DFT results

Calculations on orthorhombic AlAs₃GaY (C222₁, orthorhombic) with r2SCAN yield a density of 4.330 g cm⁻³, a mean NN distance of 2.524 Å, an a-axis length of 6.070 Å, a b-axis lattice constant of 17.41 Å, a length of lattice vector c of 5.958 Å and an average distance from the Y site to its 4 nearest neighbors of 2.770 Å. With PET-OMat-S (machine-learned potential), we obtain for tetragonal Al₂AsBP₂ (I4̄m2, tetragonal) (uniaxial [100] strain of +1%) an average volume per atom of 18.5 Å3/atom.